According to r²SCAN+rVV10, MoCl5 adsorbed on amorphous SiO2 with a methylated surface, used as a model of SiOCH, having 2.8 Si-CH3 and 1.4 OH per square nanometer (1.45 nm² cell) (remark: one patch of a glass that a learned potential made; the slab may have a lower form) has an adsorption-induced change in cell dipole moment, positive with the positive end outward of -0.40 e Å, a zero-point energy correction to the adsorption energy of 0.03 eV and a ΔS_ads^harm at 250 °C, 1 bar of -183 J/(mol K).